Calculations on InAlAsBi in P3m1 with MACE-MPA-0 (machine-learned potential) yield a single-crystal elastic constant C44 of 12.45 GPa, a ν (Hill average) of 0.374, a longitudinal wave speed cL in a polycrystal of 3.070 km/s, a shear sound speed (polycrystalline) of 1.375 km/s and an elastic Debye temperature θD of 147.3 K.